PBEsol predicts that substitutional phosphorus on the aluminum site in theta-CuAl2 [I4/mcm] (remark: not checked against measurements) has a lowest principal value of the elastic dipole (positive if it expands the crystal) of -3.6 eV, a middle principal value of the elastic dipole (positive if it expands the crystal) of -2.4 eV and a highest principal value of the elastic dipole (positive if it expands the crystal) of 1.1 eV. transition-state theory on optB88-vdW//r2SCAN+rVV10 predicts that (dimethylamino)trimethylsilane adsorbed on bare Ir(111) (1.02 nm² cell, gas at 10 Pa) (remark: not checked against measurements) has a log10 of the equilibrium fractional coverage by the intact molecule, ignoring reactions (250 °C) of -3.9. optB88-vdW on rev-vdW-DF2 geometries gives an ordered monolayer of the alcohol C10H5F17O (R-OH → RO* + H*, R = 1H,1H,2H,2H-perfluorodecyl, H* on a surface anion) on uncoated Cu2O(111) substrate (coverage 3.23 molecules nm⁻², 1 per surface cell) (remark: not checked against measurements; a non-stoichiometric surface may be more stable; protons moved, so the layer isn't quite the equation's product; includes a rearrangement of the surface) a reaction energy per molecule (from the uncoated surface and the gas, negative if favourable) of -2.46 eV. scalar-relativistic LDA gives the isolated neutral C–Y diatomic system (lowest-lying state found, measured from the free-atom dissociation limit) (remark: not checked against measurements) an interaction energy (1.5 Å apart) of -2.060 eV and an interaction energy (1.6 Å apart) of -3.448 eV. r2SCAN+rVV10 predicts that an N atom (in H3N2; bonded to 2 H and N, and to Mo of the surface) of the adsorbed product of the step N2H4 → NHNH2* + H* (N2H4 dissociates at a bond to H) on Mo(110) (clean surface) (coverage = 0.89/nm2) (remark: the product may have lower forms) has a bond length N-H of 1.02 Å, a bond length N-N of 1.45 Å, a bond length N-Mo (to the surface) of 2.27 Å and a height above the adsorbate-free surface's top heavy atom of 2.1 Å. r2SCAN with semicore states predicts that the 54 In atoms in amorphous In-Ga oxide (In:Ga = 3:1) (defect-free, quenched sample 4) (remark: such values missed their lab check, which had only other elements; a learned potential made the glass) has a mean size of the quadrupole coupling C_Q of ¹¹⁵In (over all) of 210 MHz, a mean size of the quadrupole coupling C_Q of ¹¹⁵In (over the 20 bonded to 5 O) of 255 MHz and a mean size of the quadrupole coupling C_Q of ¹¹⁵In (over the 33 bonded to 6 O) of 180 MHz. PBEsol on rescaled r2SCAN geometries gives a free-standing 0.59 nm diameter [100] nanowire of IrAl [Pm-3m] (6 atoms per repeat, as Al3Ir3) (remark: functionals differ widely on its moments; its moments gain little, and may vanish with more k-points) a density of states at the Fermi level of 0.883 states/(eV atom). HSE06 predicts that substitutional gallium on the aluminum site in sapphire (Al2O3) (charge +1, spin 1/2, about C1 symmetry, nucleus: O with 3 Al at 1.85 to 2.03 Å, with the most spin) has an isotropic ¹⁷O hyperfine coupling a of -48.8 MHz, an axial ¹⁷O hyperfine coupling b (A∥ = a + 2b) of -94.6 MHz, a quadrupole coupling eQVzz/h of ¹⁷O of -10.3 MHz, a field-gradient asymmetry η of 0.25, a net spin on the atom (in its Voronoi cell) of 0.593 electrons and a net s spin on the atom (in its PAW sphere) of 0.010 electrons. ωB97M-V without VV10//ωB97X-D3(BJ) gives gaseous GaCl(NEt2) (name: chloro(diethylamido)gallium) (remark: not checked against measurements) a mean static electronic polarizability of 15.9 Å³. LAK on r2SCAN geometries gives an O atom (bonded to 4 In; to 3 In without the defect; 2.91 Å from the defect) at interstitial H (charge -1; as a hydroxyl; nearest metals In at 2.2 Å, In at 2.4 Å, In at 2.5 Å, In at 3.0 Å and In at 3.4 Å) in non-crystalline In2O3 (remark: such values missed their lab check; a learned potential made the glass; it may ionize in a larger cell; metals trap two of the electrons, and in HSE06 such forms are almost never as stable as charge +1) a quadrupole coupling C_Q of ¹⁷O of -3.93 MHz. ωB97M-V//PBE0-D3(BJ) gives the gas-phase reaction Mo(OtBu)6 + H2O → Mo(OH)(OtBu)5 + tBuOH (remark: not checked against measurements; the barrier from the reactants' complex may be much higher) an activation enthalpy at 298 K (one step, from separated reactants) of 150.8 kJ/mol, a Gibbs energy of activation at 298 K and 1 bar (one step, from separated reactants) of 207 kJ/mol, a Gibbs energy of activation at 500 K and 1 bar (one step, from separated reactants) of 244 kJ/mol and a Gibbs energy of activation at 700 K and 1 bar (one step, from separated reactants) of 279 kJ/mol. harmonic transition-state theory on optB88-vdW//rev-vdW-DF2 predicts that the decomposition SiHCl* → SiH* + Cl* over Si-terminated PtSi(011), indexed with b < a < c (remark: the same calculation in rev-vdW-DF2 missed its lab check on barriers) has a log10 of the forward rate constant in s⁻¹ (200 °C) of 8.0, a log10 of the forward rate constant in s⁻¹ (300 °C) of 8.7, a log10 of the forward rate constant in s⁻¹ (400 °C) of 9.3 and a log10 of the backward rate constant in s⁻¹ (300 °C, per site at unit coverages) of 5.6.